Computed values

Compound	Functional	Remark	Result
one Re atom on free-standing monolayer 1T-PtSe2 with one Pt vacancy	rev-vdW-DF2 on r2SCAN+rVV10 geometries	not checked against measurements; the top is a crossing of two electronic states; a trap on the path costs more to leave; from below, a trap on the path costs more to leave	barrier to pass through the sheet from where it lands (from above) 0.03 eV; barrier to pass through the sheet from where it lands (from below) 2.97 eV
one Br atom on free-standing graphene with a four-atom hole (one C and its three neighbours) whose 6 rim atoms each carry one H	rev-vdW-DF2 on r2SCAN+rVV10 geometries	r2SCAN+rVV10 missed the one such barrier measured; the atom probably desorbs more easily than it passes; partly strain, at r2SCAN+rVV10's lattice constant	barrier to pass through the sheet from where it lands 2.01 eV
Nb adatom on a free-standing 1T-TiS2 monolayer containing a single top-layer S vacancy	rev-vdW-DF2 on r2SCAN+rVV10 geometries	not checked against measurements; a trap on the path costs more to leave; assumes that the spin changes freely	barrier to pass through the sheet from where it lands (from above) 0.55 eV; barrier to pass through the sheet from where it lands (from below) 1.26 eV
one bromine atom on suspended monolayer 1H-MoS2 with a single top-side sulfur vacancy	rev-vdW-DF2 on r2SCAN+rVV10 geometries	r2SCAN+rVV10 missed the one such barrier measured; bonds of the sheet break open; the atom probably desorbs more easily than it passes; partly strain, at r2SCAN+rVV10's lattice constant	barrier to pass through the sheet from where it lands (from above) 7.74 eV; barrier to pass through the sheet from where it lands (from below) 6.01 eV
isolated Cs atom on substrate-free 1H-WSe2 single layer with two side-by-side through-thickness Se divacancies	RPBE on r2SCAN+rVV10 geometries	not checked against measurements	barrier to pass through the sheet from where it lands 4.22 eV
one Cs atom on a free-standing octahedral (1T) ZrS2 monolayer missing one S atom from the upper face and a nearest S atom from the lower face	HSE06+rVV10 on r2SCAN+rVV10 geometries	not checked against measurements; the empty opening is metastable	barrier to pass through the sheet from where it lands 2.50 eV
lone indium (In) atom on free-standing pristine monolayer 1H-MoS2, lattice stretched 6% in both in-plane directions	r2SCAN+rVV10	not checked against measurements	barrier to pass through the sheet from where it lands 3.56 eV
Ca adatom on free-standing single-layer 1T-PtSe2 with a V_Pt monovacancy	rev-vdW-DF2 on r2SCAN+rVV10 geometries	not checked against measurements; the atom pulls one of the sheet's from its place; leaving the opening costs more	barrier to pass through the sheet from where it lands (from above) 1.62 eV; barrier to pass through the sheet from where it lands (from below) 1.46 eV
one Sr atom on a free-standing octahedral (1T) ZrS2 monolayer missing one S atom from the upper face and a nearest S atom from the lower face	rev-vdW-DF2 on r2SCAN+rVV10 geometries	not checked against measurements; the empty opening is metastable; assumes that the spin changes freely	barrier to pass through the sheet from where it lands 1.64 eV
one Se atom on free-standing graphene with a four-atom hole (one C and its three neighbours)	HSE06-D3(BJ) on r2SCAN+rVV10 geometries	r2SCAN+rVV10 missed the one such barrier measured; bonds of the sheet break open; a lower site may be missing; only between two bound sites, not for getting free; partly strain, at r2SCAN+rVV10's lattice constant	barrier to pass through the sheet from where it lands 0.34 eV
lone silver (Ag) atom on free-standing pristine monolayer 1H-WSe2, lattice stretched 4% in both in-plane directions	HSE06+rVV10 on r2SCAN+rVV10 geometries	not checked against measurements	barrier to pass through the sheet from where it lands 2.30 eV
one Hf atom on free-standing monolayer 1H-NbS2 with two S vacancies, one in each face and as close as they can be	rev-vdW-DF2	not checked against measurements	barrier to pass through the sheet from where it lands 1.66 eV
Ti adatom on a free-standing 1H-MoTe2 monolayer containing a single top-layer Te vacancy	HSE06+rVV10 on r2SCAN+rVV10 geometries	not checked against measurements; from below, a trap on the path costs more to leave; leaving the opening costs more; this method shows no barrier at that structure	barrier to pass through the sheet from where it lands (from below) -0.02 eV
single Cl atom on free-standing h-BN (monolayer), four-atom vacancy of one N and its three neighbours, 6 rim–H terminations	r2SCAN+rVV10	r2SCAN+rVV10 missed the one such barrier measured; the atom probably desorbs more easily than it passes	barrier to pass through the sheet from where it lands 1.25 eV
Cs adatom on a free-standing 1T-HfS2 monolayer containing a single top-layer S vacancy	r2SCAN+rVV10	not checked against measurements; may not be converged	barrier to pass through the sheet from where it lands (from above) 6.29 eV; barrier to pass through the sheet from where it lands (from below) 6.13 eV
lone Au atom on a substrate-free pristine 1T-PtSe2 single layer	RPBE on r2SCAN+rVV10 geometries	not checked against measurements; may not be converged	barrier to pass through the sheet from where it lands 1.82 eV
one O atom on free-standing monolayer h-BN with a single B vacancy whose 3 rim atoms are replaced by O	RPBE-D3(0) on r2SCAN+rVV10 geometries	r2SCAN+rVV10 missed the one such barrier measured; bonds of the sheet break open; changing places with one of the sheet's atoms may be far easier; partly strain, at r2SCAN+rVV10's lattice constant	barrier to pass through the sheet from where it lands 1.01 eV; energy relative to the free atom (at the transition state for passing through) -0.75 eV; energy relative to ½ O2 (at the transition state for passing through) 2.13 eV; energy relative to an adatom on the pristine sheet (at the transition state for passing through) 0.85 eV
Cr adatom on free-standing single-layer 1H-MoS2 under 4% biaxial tensile strain, with one S vacancy in the top face and one in the bottom face as close as possible	RPBE on r2SCAN+rVV10 geometries	not checked against measurements; assumes that the spin changes freely	barrier to pass through the sheet from where it lands 1.89 eV
one N atom on free-standing graphene with a divacancy whose 4 rim atoms each carry one H	r2SCAN+rVV10	r2SCAN+rVV10 missed the one such barrier measured; an electronic state is unsure; a trap on the path costs more to leave; assumes that the spin changes freely	barrier to pass through the sheet from where it lands 1.62 eV
Ta adatom on free-standing single-layer 1H-MoS2 under 6% biaxial tensile strain, with one S vacancy in the top face and one in the bottom face as close as possible	rev-vdW-DF2 on r2SCAN+rVV10 geometries	not checked against measurements; leaving the opening costs more	barrier to pass through the sheet from where it lands 1.24 eV
one Cs atom on free-standing monolayer 1T-HfSe2 with two Se vacancies, one in each face and as close as they can be	r2SCAN+rVV10	not checked against measurements; the empty opening is metastable	barrier to pass through the sheet from where it lands 3.13 eV
one Cd atom on free-standing monolayer 1H-WSe2 with O in place of one Se of the upper face	rev-vdW-DF2 on r2SCAN+rVV10 geometries	not checked against measurements	barrier to pass through the sheet from where it lands (from above) 6.06 eV; barrier to pass through the sheet from where it lands (from below) 5.91 eV
one Si atom on freestanding O-doped porous graphene (one C₆ ring removed, O substituting for the 6 rim atoms)	rev-vdW-DF2 on r2SCAN+rVV10 geometries	r2SCAN+rVV10 missed the one such barrier measured; bonds of the sheet break open; assumes that the spin changes freely; partly strain, at r2SCAN+rVV10's lattice constant	barrier to pass through the sheet from where it lands 2.78 eV; barrier to pass through the sheet from its deepest site 2.92 eV
lone sodium (Na) atom on free-standing pristine monolayer 1H-WSe2, lattice stretched 6% in both in-plane directions	HSE06+rVV10 on r2SCAN+rVV10 geometries	not checked against measurements	barrier to pass through the sheet from where it lands 2.60 eV
individual Sr atom on a free-standing 1H-MoSe2 monolayer in which O occupies one Se site of the upper Se plane	rev-vdW-DF2 on r2SCAN+rVV10 geometries	not checked against measurements; assumes that the spin changes freely	barrier to pass through the sheet from where it lands (from above) 5.15 eV; barrier to pass through the sheet from where it lands (from below) 4.22 eV
Re adatom on a free-standing 1H-MoTe2 monolayer containing a single top-layer Te vacancy	rev-vdW-DF2 on r2SCAN+rVV10 geometries	not checked against measurements; the top is a crossing of two electronic states; from below, a trap on the path costs more to leave; assumes that the spin changes freely; this method shows no barrier at that structure	barrier to pass through the sheet from where it lands (from below) -0.29 eV
one Pt atom on defective free-standing monolayer 1H-MoS2 (a single V_S in the upper face) under 4% biaxial tension	r2SCAN+rVV10	not checked against measurements	barrier to pass through the sheet from where it lands (from above) 3.79 eV; barrier to pass through the sheet from where it lands (from below) 0.95 eV
one Se atom on free-standing monolayer h-BN with a four-atom hole (one N and its three neighbours) whose 6 rim atoms are replaced by O	RPBE-D3(0) on r2SCAN+rVV10 geometries	r2SCAN+rVV10 missed the one such barrier measured; the atom probably desorbs more easily than it passes; partly strain, at r2SCAN+rVV10's lattice constant	barrier to pass through the sheet from where it lands 1.71 eV
one O atom on free-standing graphene with a six-atom hole (one ring) whose 6 rim atoms each carry one F	r2SCAN+rVV10	r2SCAN+rVV10 missed the one such barrier measured; only between two bound sites, not for getting free	barrier to pass through the sheet from where it lands 1.16 eV
one Ga adatom on free-standing monolayer 1H-MoS2 with one Mo replaced by Re	r2SCAN+rVV10	not checked against measurements	barrier to pass through the sheet from where it lands 4.00 eV
one nitrogen atom on suspended monolayer 1H-WS2 with a single top-side sulfur vacancy	RPBE-D3(0) on r2SCAN+rVV10 geometries	r2SCAN+rVV10 missed the one such barrier measured; a lower path may be missing; the atom probably desorbs more easily than it passes; partly strain, at r2SCAN+rVV10's lattice constant	barrier to pass through the sheet from where it lands (from above) 7.22 eV; barrier to pass through the sheet from where it lands (from below) 2.42 eV
one C atom on free-standing graphene with a Stone-Wales defect	rev-vdW-DF2 on r2SCAN+rVV10 geometries	r2SCAN+rVV10 missed the one such barrier measured; bonds of the sheet break open; a trap on the path costs more to leave; only between two bound sites, not for getting free; leaving the opening costs more; changing places with one of the sheet's atoms may be far easier; partly strain, at r2SCAN+rVV10's lattice constant	barrier to pass through the sheet from where it lands 0.37 eV